Calculated properties

compound	case	method	remark	frozen-geometry removal energy E_rem of neutral HfCl₃ [eV]
initially bare monoclinic HfO2(-111), then modified (O replaced by 2 Cl: 5.3 per nm²)	recoil ejection of HfCl3 from the surface, kick along the outward normal to the group HfCl3 as a whole, which has 3 Hf-Cl bonds to the surface and whose Hf lies 1.59 Å below the highest atom, 1.31 nm² cell at 0 K	HSE06 on r2SCAN geometries	not checked against measurements	6.36